Calculated properties

formula	space group	theory	remark	ΔH_mix relative to LuTaO4 (C2/m) and ScTaO4 (C2/m) [meV/atom]
lutetium scandium tantalum oxide (LuScTa2O8)	Cm	HSEsol	doubtful: it includes the strain energy of another functional's geometry	9.354